Task: estimate the r2SCAN result for Pb substituting for Na in CsRbNa2Se2 in P4mm (1 in 8).
Answer: net spin moment of the cell 1 μB and largest spin moment on one atom 0.271 μB

Q: What does LDA give for a neutral Mo monovacancy (VMo) (site 4 of 4) in Mo₂S₃Te in Pmm2 (24-atom simulation cell) (remark: doubtful: the moment doesn't fit the electron count, so bands are partly filled on this k-mesh)?
A: The net spin moment of the cell is 0.980 μB and the largest spin moment on one atom is 0.191 μB.

Task: estimate the r²SCAN+D3(BJ) result for a neutral P monovacancy (VP) (site 3 of 8) in In₃Al₅P₈ in R3m (48-atom simulation cell) (remark: doubtful).
Answer: net spin moment of the cell 1 μB

Task: estimate the PBEsol result for a neutral Br vacancy (site 1 of 2) in KScIn2Br6 in R3 (30-atom cell) (remark: doubtful).
Answer: net spin moment of the cell 1.001 μB

Q: What does r2SCAN give for a neutral Sn interstitial (Snᵢ) in TiSn₃S₈ in R-3m (24-atom simulation cell) (remark: doubtful: the moment doesn't fit the electron count, so bands are partly filled on this k-mesh)?
A: The net spin moment of the cell is 0.962 μB and the largest spin moment on one atom is 0.476 μB.

Task: estimate the HSE06 result for substitutional Cu on the Pd site (CuPd) (site 3 of 7) in Fe₃Pd₁₃ in Amm2 (1-in-26 replacement) (remark: doubtful).
Answer: net spin moment of the cell 27.85 μB

Task: estimate the SCAN+rVV10 result for substitutional Cl on the O site (ClO) (5-fold site) in RbLiCrO₄ in P31c (1-in-24 replacement).
Answer: net spin moment of the cell 1 μB and largest spin moment on one atom 0.922 μB

Q: What does r²SCAN+D3(BJ) give for substitutional In on the Mg site (InMg) in wurtzite-derived Mg₂PN₃ (1-in-16 replacement)?
A: The net spin moment of the cell is 1 μB and the largest spin moment on one atom is 0.165 μB.

Q: What does PBEsol give for substitutional Sb on the In site (SbIn) in Ni₃In in P6₃/mmc (1-in-6 replacement) (remark: doubtful)?
A: The net spin moment of the cell is 0.002 μB.

Q: What does r2SCAN give for a neutral Ga monovacancy (VGa) (site 1 of 6) in Ga₆AlN₇ in Cm (28-atom simulation cell)?
A: The net spin moment of the cell is 3 μB and the largest spin moment on one atom is 0.603 μB.

Q: What does SOGGA give for substitutional Lu on the Gd site (LuGd) in M-type GdTaO₄ in C2/c (1-in-4 replacement)?
A: The net spin moment of the cell is 21 μB and the largest spin moment on one atom is 6.786 μB.

Q: What does PBEsol give for substitutional Ge on the Ga site (GeGa) (site 2 of 2) in Ga₃Al₂B₃P₈ in P222 (1-in-6 replacement) (remark: doubtful)?
A: The net spin moment of the cell is 0.110 μB and the largest spin moment on one atom is 0.011 μB.

Q: What does PBEsol give for a neutral vanadium monovacancy (v_V) in Mg₂InVO₆ in R3 (40-atom simulation cell)?
A: The net spin moment of the cell is 5 μB and the largest spin moment on one atom is 0.555 μB.

Task: estimate the r2SCAN result for neutral H in an interstitial position (Hᵢ) in Al₄N₃P in Cmc2₁ (48-atom simulation cell).
Answer: net spin moment of the cell 1 μB and largest spin moment on one atom 0.230 μB

Task: estimate the HLE16 result for substitutional Ru on the vanadium site (Ru_V) (site 2 of 3) in BaV₃O₈ in P2₁/m (1-in-12 replacement).
Answer: net spin moment of the cell 5.002 μB and largest spin moment on one atom 1.395 μB

Q: What does r2SCAN give for substitutional Co on the Nb site (CoNb) in layered LiNbO₂ (Co doping level: 12.5%)?
A: The net spin moment of the cell is 4 μB and the largest spin moment on one atom is 2.457 μB.

Q: What does HSE06 give for a neutral Sr monovacancy (VSr) in Sr₂FeAlO₆ in P4/mmm (40-atom simulation cell) (remark: doubtful)?
A: The net spin moment of the cell is 17.95 μB.

Q: What does MS1 give for neutral H in an interstitial position (Hᵢ) in BaUSi₂O₈ in Cmcm (24-atom simulation cell)?
A: The net spin moment of the cell is 1 μB.

Q: What does PBEsol give for a neutral In monovacancy (VIn) (site 1 of 8) in In₈P₇Sb in R3m (48-atom simulation cell) (remark: doubtful: the moment doesn't fit the electron count, so bands are partly filled on this k-mesh)?
A: The net spin moment of the cell is 0.773 μB and the largest spin moment on one atom is 0.134 μB.

Q: What does SOGGA give for Au substituting for Zn in ilmenite-type ZnGeO3 in R-3 (1 in 8)?
A: The net spin moment of the cell is 0.998 μB and the largest spin moment on one atom is 0.505 μB.

Task: estimate the r²SCAN+D3(BJ) result for a neutral Sb monovacancy (VSb) (9-fold site) in K₂NaInSb₂ in Cmce (24-atom simulation cell).
Answer: net spin moment of the cell 1 μB and largest spin moment on one atom 0.101 μB

Task: estimate the PBEsol result for substitutional I on the S site (IS) (site 2 of 3) in enargite-type Cu₃PS₄ (1-in-16 replacement) (remark: doubtful: the moment doesn't fit the electron count, so bands are partly filled on this k-mesh).
Answer: net spin moment of the cell 0.711 μB and largest spin moment on one atom 0.121 μB

Task: estimate the r²SCAN+D4 result for neutral Al on the Sb site (AlSb) in Ga₂Al₂P₃Sb in P3m1 (32-atom simulation cell) (remark: doubtful).
Answer: net spin moment of the cell 0.222 μB and largest spin moment on one atom 0.038 μB

Q: What does GAM give for substitutional Sb on the Hg site (SbHg) in Cu₂HgSiS₄ in Pmn2₁ (1-in-4 replacement)?
A: The net spin moment of the cell is 1 μB and the largest spin moment on one atom is 0.276 μB.

Task: estimate the r2SCAN result for Pd substituting for Y in YNiO3 in Pnma (1 in 8).
Answer: net spin moment of the cell 9 μB

Q: What does r²SCAN+rVV10 give for Zr substituting for In (site 1 of 2) in ε-InSe in P-6m2 (1 in 16) (remark: doubtful: the moment doesn't fit the electron count, so bands are partly filled on this k-mesh)?
A: The net spin moment of the cell is 0.778 μB and the largest spin moment on one atom is 0.353 μB.

Q: What does vdW-DF-cx give for Se substituting for I (site 3 of 3) in LuSbI6 in C2 (1 in 24)?
A: The net spin moment of the cell is 0.982 μB and the largest spin moment on one atom is 0.553 μB.

Task: estimate the HSE06 result for Se substituting for Br (6-fold site) in CsLi2BaBr5 in P4/mmm (1 in 20).
Answer: net spin moment of the cell 1 μB and largest spin moment on one atom 0.591 μB

Task: estimate the WC result for substitutional Re on the Si site (ReSi) in stishovite (SiO₂) in P4₂/mnm (1-in-16 replacement).
Answer: net spin moment of the cell 1 μB and largest spin moment on one atom 0.565 μB

Q: What does r2SCAN give for substitutional Ni on the Zr site (NiZr) in tetragonal ZrO₂ (1-in-8 replacement)?
A: The net spin moment of the cell is 4 μB and the largest spin moment on one atom is 2.038 μB.

Task: estimate the PBEsol result for substitutional Te on the Cl site (TeCl) (site 1 of 2) in Rb₄HCl₃ in Cmmm (1-in-12 replacement).
Answer: net spin moment of the cell 1 μB and largest spin moment on one atom 0.271 μB

Task: estimate the r2SCAN result for substitutional Ga on the Ta site (GaTa) in ferroelectric LiTaO₃ in R3c (Ga doping level: 12.5%).
Answer: net spin moment of the cell 2 μB and largest spin moment on one atom 0.561 μB